compound & space group & system & functional & remark & result \\
\hline
H/TaSi2(10-12) (adatom, Si-terminated surface, preadsorbed N(CH3)2 at 3.9 nm⁻²) & - & simulation cell of 1.53 nm² in the surface plane & r²SCAN+rVV10//rev-vdW-DF2 & the same calculation in rev-vdW-DF2 missed its lab check on clean surfaces; the surface itself rearranges & H2(g)-referenced formation energy -0.42 eV; weakening of adsorption relative to the clean surface (positive if weaker) 0.04 eV \\
the gas-phase protolysis PtF6 + HBr → PtBrF5 + HF & - & - & PW6B95-D3(BJ)//ωB97X-D3(BJ) & the same calculation in ωB97M-V missed its lab check on transition metals' reaction enthalpies; strong spin-orbit coupling is left out & enthalpy of reaction at 298 K -129.0 kJ/mol \\
reaction SiH3CH3* → CH3* + SiH3* on Si-terminated NbSi2(10-12) precovered with 7.8 CH3 per nm² & - & simulation cell of 1.53 nm² in the surface plane & harmonic transition-state theory on RPBE//rev-vdW-DF2 & the surface itself rearranges; the barrier may be far too high, as the path may not begin at the reactant's lowest pose; the layer rearranges into a higher form than its reference, and a lower one may exist; may include a further rebuilding of the surface; only an estimate, as no saddle converged; the reactant is unbound in this method, so this means little & log10 of the forward rate constant in s⁻¹ at 200 °C -14.7; log10 of the forward rate constant in s⁻¹ at 300 °C -10.4; log10 of the forward rate constant in s⁻¹ at 400 °C -7.4 \\
fluorinated (-111) face of monoclinic-phase HfO2 carrying 18.3 fluorine atoms per square nanometer & - & surface Hf atom (bonded to 4 F and 4 O; 2.2 Å below the adsorbate-free surface's top heavy atom) beside intact adsorbed CF3COOH, at a coverage of 0.76/nm² & r²SCAN ΔSCF on r²SCAN+rVV10 geometries & its lab check passed, but had no case like this; the surface is metastable, as it has a lower form; its calibration, in a metal, may not carry over; a bond of the surface opens; less sure for a transition metal in a compound & EB(Hf 4f7/2) (adsorbate-free surface E_vac = 0, calibrated to one experimental line) 24.77 eV \\
(101) surface of α-cristobalite SiO2 bearing 2.4 trimethylsiloxy and 2.4 OH groups per square nanometer & - & surface Si atom (bonded to O and 2 C, and to Si of the adsorbate; 1.4 Å below the adsorbate-free surface's top heavy atom) beside reacted SiCl2 (turned into CH3Cl2Si (with CH3 from the slab, on Si)), at a coverage of 0.61/nm² & HSE06 ΔSCF on r²SCAN+rVV10 geometries & its lab check passed, but had no case like this; one of several forms of this termination; other products may be lower & EB(Si 2p3/2) (adsorbate-free surface E_vac = 0, calibrated to one experimental line) 105.74 eV; silicon 2p3/2 core-electron binding energy shift (ΔCEBE) from the same level in the substrate -2.13 eV \\
F-43m ZnSe with [Al_Zn] = 1.4×10²¹ cm⁻³ (6.25% of Zn sites) & - & non-SOC calculation, ordered array of neutral impurities, host at its undoped r2SCAN lattice constants & LAK on r²SCAN geometries & the same calculation in HSE06 missed its lab check; the sampled k-points may miss some valleys & EF − EV 3.547 eV; optical band gap widening 1.371 eV; optical effective mass of the conduction electrons 0.417 m0; unscreened plasma frequency 2.13 eV \\
Sc/Ta-substituted BaZrO3 in the perovskite structure (1 Zr-site Sc and 1 Zr-site Ta per 8 f.u.) & - & lowest-energy configuration in the search, zero-stress geometry, symmetry P4/mmm & r²SCAN+rVV10 & not checked against measurements; its symmetry isn't settled & ⟨Sc–X⟩ bond length 2.117 Å; shortest nearest-neighbour bond length at Sc sites 2.088 Å; effective CN of Sc atoms 5.9; largest deviation of Sc from its ideal lattice site 0.00 Å; largest deviation of O from its ideal lattice site 0.11 Å \\
GaN(0001), with NH2 on three in four of the top Ga atoms and NH3 on the rest & - & etch step *Ga + *NH2 + HBr(g) → *Ga-Br + NH3(g) (HBr turning NH2 into NH3), 1.05 nm² cell & HSE06-D3(BJ)//r²SCAN+rVV10 & not checked against measurements; a higher saddle may lie on the way; the polar slab has an unscreened field; the saddle covers only a later part of the step; the saddle may be that of another motion & activation barrier from the start of the path 1.19 eV; transition-state energy relative to the separated reactants 0.04 eV \\
amorphous Ga-Zn oxide (Ga:Zn = 5:1) & - & O atom (bonded to 1 Ga and 2 Zn; 3.92 Å from the defect) at an O vacancy (charge +2; the missing O was bonded to 3 Ga; nearest metals Ga at 2.0 Å, Ga at 2.2 Å, Ga at 2.2 Å, Ga at 3.1 Å and Ga at 3.6 Å) & HSE06 on r²SCAN geometries & such values missed their lab check; a learned potential made the glass & NQCC C_Q for ¹⁷O 5.42 MHz \\
gas-phase abstraction Pt(CH3)2(cod) + Br → Pt(CH2)(CH3)(cod) + HBr & - & cod: 1,5-cyclooctadiene & transition-state theory with Eckart tunneling on PW6B95-D3(BJ)//ωB97X-D3(BJ) & not checked against measurements & log₁₀[k∞(100 °C)/(cm³ molec⁻¹ s⁻¹)] -13.8; log₁₀[k∞(200 °C)/(cm³ molec⁻¹ s⁻¹)] -13.2; log₁₀[k∞(300 °C)/(cm³ molec⁻¹ s⁻¹)] -12.9; log₁₀[k∞(400 °C)/(cm³ molec⁻¹ s⁻¹)] -12.7 \\
aqueous acid hydrolysis of the Si-H bond of Si(SiH3)2F-H, a cluster model of silicon, with H3O⁺ & - & 3 added explicit waters, c(etchant) = 1 mol/L, along the associative path & PBE0-D3(BJ)/SMD//B3LYP-D4 & this method missed its lab check; probably too high, as the hydronium must stay beside the bond & ΔG‡ at 25 °C (maximum rise in G from the reactants or any prior minimum) 99.2 kJ/mol; base-10 logarithm of the per-bond Eyring rate in s⁻¹ at 25 °C and an etchant concentration of 1 mol L⁻¹ -4.6 \\
initially bare Ru(10-10), then modified (added O: 6.5 per nm²) & - & recoil ejection of O from the surface, kick along the outward normal to the O atom, which has 3 O-Ru bonds to the surface and is outermost, 0.92 nm² cell at 0 K, one trajectory after a recoil of 6.101 eV & r²SCAN molecular dynamics & - & atomic-sphere magnetic moment of the O at t = 6.56 fs 0.00 μB; atomic-sphere magnetic moment of the O at t = 14.88 fs 0.92 μB; atomic-sphere magnetic moment of the O at t = 25.95 fs 1.18 μB; atomic-sphere magnetic moment of the O at t = 39.97 fs 1.33 μB; atomic-sphere magnetic moment of the O at t = 62.83 fs 1.43 μB \\
diamond cubic Si & Fd-3m & Au on Si's site next to interstitial Mn, charge +1, spin 3/2, about C3v symmetry, nucleus: Mn with 9 Si at 2.51 to 2.77 Å and 1 Au at 2.57 Å, part of the defect and with the most spin & DFT-HSE06 & transition-metal guests' couplings missed their lab check; may be spin-contaminated; sensitive to the k-mesh; the orbital term is left out, and may be large & ⁵⁵Mn principal hyperfine coupling constant of smallest magnitude -78.1 MHz; manganese-55 hyperfine tensor eigenvalue with the second-largest absolute value -78.1 MHz; ⁵⁵Mn principal hyperfine coupling constant (largest in magnitude) -82.1 MHz; core contribution to the isotropic hyperfine coupling A_iso(⁵⁵Mn) -335 MHz \\
a-InGaO (In:Ga = 2:1) & - & O atom (bonded to 2 In and 1 Ga; 2.84 Å from the defect) at an O vacancy holding one H (charge +1; as H on metal; the missing O was bonded to 2 In and 2 Ga; nearest metals Ga at 1.8 Å, Ga at 2.6 Å, In at 2.7 Å, Ga at 3.5 Å and Ga at 3.5 Å) & DFT-r2SCAN & not checked against measurements; a learned potential made the glass; includes a lasting rearrangement of the glass; without the cell's charged background, about 0.2 eV higher per unit of positive charge; with the core hole its sign may differ & initial-state chemical shift of the O 1s binding energy from its mean in the defect-free film 0.13 eV; change in the atom's initial-state O 1s binding energy on introducing the defect 0.12 eV \\
the reaction Rh(Me-amd)(CO)2* → Rh(CH3NC(CH3)NCH2)(CO)2* + H* on Rh(111) precovered with 5.7 NH per nm² & - & 1.57 nm² cell, Me-amd: N,N'-dimethylacetamidinate & harmonic transition-state theory on RPBE//rev-vdW-DF2 & may be too fast, as any rise to the separated fragments isn't counted & log10 of the forward rate constant in s⁻¹ at 200 °C -6.7; log10 of the forward rate constant in s⁻¹ at 300 °C -3.6; log10 of the forward rate constant in s⁻¹ at 400 °C -1.4; log10(sr) at 300 °C, with sr the reactive sticking coefficient without blocking by the layer -21.3 \\
clean Al(111) + 4.8 F/nm² & - & recoil ejection of AlF from the surface, single 9.877 eV recoil event, entire AlF fragment knocked perpendicularly away from the surface, initially held by 3 Al–F bonds with its Al atom 1.63 Å lower than the highest atom, lateral cell area 0.83 nm², 0 K & r²SCAN molecular dynamics & - & peak restoring force on the AlF group 6.80 eV/Å; distance risen by the AlF when the restoring force peaks 0.76 Å; angle between the AlF velocity and the surface normal at the moment of escape 6 °; in-plane centre-of-mass kinetic energy of the AlF group as it comes free 0.01 eV; rovibrational kinetic energy of AlF as it clears the surface 0.02 eV; kinetic energy of the substrate when the AlF group clears the surface 3.91 eV \\